Calculated properties

Sn2Ge2SeS in P4mm
functional: GGA-PBEsol
remark: doubtful
mean density of states in a window of roughly ±0.2 eV centred on EF: 0.300 states/eV per atom

strontium palladium manganese oxide (Sr3PdMnO6) in R-3c
functional: r²SCAN
maximum spin magnetic moment on a single atom: 4.480 μB